Calculated properties

RhCo4 [I4/m] (double counting: fixed, bands: pbesol, kelvin: 600) was studied in PBEsol+DMFT at 600 K with a fixed double counting, paramagnetic, where its E_g (DMFT, paramagnetic) equals 0.0 eV, its ratio of the DMFT effective mass to the band mass equals 2.17, its Sommerfeld coefficient γ per formula unit from DMFT equals 59.3 mJ/(mol K²), its largest long-lived local moment along one axis in paramagnetic DMFT equals 0.79 μ_B and its highest DMFT-calculated instantaneous local moment along the quantization axis equals 1.65 μ_B.

Within PBEsol+DMFT at 600 K with a fixed double counting, paramagnetic, MoTaC [C2/m] is found to have an E_g (DMFT, paramagnetic) of 0.0 eV, a ratio of the DMFT effective mass to the band mass of 1.10, a Sommerfeld coefficient γ per formula unit from DMFT of 2.9 mJ/(mol K²), a highest DMFT-calculated instantaneous local moment along the quantization axis of 1.74 μ_B and a largest long-lived local moment along one axis in paramagnetic DMFT of 0.10 μ_B.

Within r2SCAN+DMFT at 600 K, paramagnetic, Cr2Nb13O15 [C2/m] (double counting: following, bands: r2scan, kelvin: 600) is found to have an E_g (DMFT, paramagnetic) of 0.0 eV, a local magnetic moment at long times in dynamical mean-field theory of 1.94 μ_B and an instantaneous local moment from dynamical mean-field theory of 2.45 μ_B.

Within r2SCAN+DMFT at 600 K with a fixed double counting, paramagnetic, Co3W [P-6m2] is found to have an E_g (DMFT, paramagnetic) of 0.0 eV, a highest DMFT-calculated instantaneous local moment along the quantization axis of 1.57 μ_B and a local magnetic moment at long times in dynamical mean-field theory of 0.70 μ_B.